Calculated properties

BaAl2P2 in P63/mmc, Se substituting for P, 1 in 12 | DFT (LDA) (remark: doubtful) | density of states N(E) averaged over approximately E_F ± 0.4 eV 0.141 states/eV per atom
ordered GaSb0.75P0.25 in P-43m, #215 | LAK | density of states N(E) averaged over approximately E_F ± 0.4 eV 0.015 states/eV per atom
Pt3Ni5Si4 in P3m1, Bi substituting for Si (next to 8 Ni and 3 Pt), 25% Bi | DFT (LDA) | density of states N(E) averaged over approximately E_F ± 0.4 eV 0.448 states/eV per atom
NbSiC2 in P3m1, neutral Nb vacancy (site 2 of 2), 32-atom cell | DFT-PBEsol | density of states N(E) averaged over approximately E_F ± 0.4 eV 0.275 states/eV per atom
CsCl-type LiAg | DFT-PBEsol | density of states N(E) averaged over approximately E_F ± 0.4 eV 0.271 states/eV per atom
IrTiSi in Pnma, #62, neutral Ir vacancy (V_Ir), supercell size: 24 atoms | DFT-PBEsol (remark: doubtful: the average over energy may be far from the value at the Fermi level itself, and can even change the other way) | density of states N(E) averaged over approximately E_F ± 0.4 eV 0.682 states/eV per atom
Hf2Ta2NbC5 in R-3m, B substituting for C (next to 3 Nb and 3 Ta), 20% B | DFT-r2SCAN | density of states N(E) averaged over approximately E_F ± 0.4 eV 0.256 states/eV per atom
Hf2CN in R-3m, #166, substitutional Sn on the Hf site (Sn_Hf), 25% Sn substitution | DFT-r2SCAN | density of states N(E) averaged over approximately E_F ± 0.4 eV 0.045 states/eV per atom
TiS in P-6m2, Pb substituting for Ti, 1 in 18 | DFT-PBE | density of states N(E) averaged over approximately E_F ± 0.4 eV 0.442 states/eV per atom
Ru3RhAl4 in Im-3m | DFT-r2SCAN | density of states N(E) averaged over approximately E_F ± 0.4 eV 0.601 states/eV per atom
Al2CuPt in P4/mmm, #123 | DFT-PBE | density of states N(E) averaged over approximately E_F ± 0.4 eV 0.251 states/eV per atom
AlGaNP in Pm, #6, substitutional O on the N site (O_N) (next to 3 Al and 1 Ga), 1 out of 8 | DFT-PBEsol | density of states N(E) averaged over approximately E_F ± 0.4 eV 0.089 states/eV per atom
CsCl-type RuSi, substitutional Ga on the Si site (Ga_Si), 1 out of 16 | DFT-PBE | density of states N(E) averaged over approximately E_F ± 0.4 eV 0.160 states/eV per atom
Mo3W3Nb in R3m, #160 | DFT-PBE | density of states N(E) averaged over approximately E_F ± 0.4 eV 0.470 states/eV per atom
ordered Si0.5Ge0.25Sn0.25 in P3m1, #156 | DFT-PBEsol | density of states N(E) averaged over approximately E_F ± 0.4 eV 0.084 states/eV per atom
PbGeSi in C2, #5 | vdW-DF-C09 | density of states N(E) averaged over approximately E_F ± 0.4 eV 0.299 states/eV per atom
PtLi in P-6m2, #187, neutral Pt vacancy (V_Pt), supercell size: 36 atoms | PW91 (remark: doubtful) | density of states N(E) averaged over approximately E_F ± 0.4 eV 0.354 states/eV per atom
Cu2SrSb2 in Cmme, #67, substitutional Cd on the Sb site (Cd_Sb) (5-fold site), 1 out of 12 | DFT-r2SCAN (remark: doubtful) | density of states N(E) averaged over approximately E_F ± 0.4 eV 0.225 states/eV per atom
Si3Ge2Sn in P3m1, #156, neutral Si vacancy (V_Si) (next to 3 Si and 1 Sn), supercell size: 24 atoms | DFT-r2SCAN | density of states N(E) averaged over approximately E_F ± 0.4 eV 0.253 states/eV per atom
WNbS2Se2 in P3m1, neutral Li interstitial, 24-atom cell | GFN1-xTB (tight binding) | density of states N(E) averaged over approximately E_F ± 0.4 eV 0.397 states/eV per atom
AgYMg in P31m, #157, substitutional Sr on the Y site (Sr_Y), 1 out of 9 | r2SCAN+D3(BJ)-ATM | density of states N(E) averaged over approximately E_F ± 0.4 eV 0.782 states/eV per atom
MoGeSi in Pmn21, Al substituting for Ge (10-fold site), 12.5% Al | DFT-r2SCAN | density of states N(E) averaged over approximately E_F ± 0.4 eV 0.167 states/eV per atom
Sn3CuAu2 in P63/mmc, #194, substitutional Ga on the Au site (Ga_Au), 25% Ga substitution | r2SCAN+D3(BJ) (remark: doubtful) | density of states N(E) averaged over approximately E_F ± 0.4 eV 0.379 states/eV per atom
TiTaC2 in R-3m, neutral Ti-on-Ta antisite, 28-atom cell | DFT-PBE | density of states N(E) averaged over approximately E_F ± 0.4 eV 0.280 states/eV per atom